Simulation summary

At the r²SCAN+rVV10 level, the reaction O-H* + TiCl4 → O-TiCl3* + HCl (first ligand exchange) on hydroxylated m-HfO2(-111) surface with 2.3 nm⁻² terminal OH, 2.3 nm⁻² bridging OH and 2.3 nm⁻² H2O (1.31 nm² surface cell) (remark: other bonds change too) shows a newly formed Ti–O bond distance in the final state of 1.70 Å.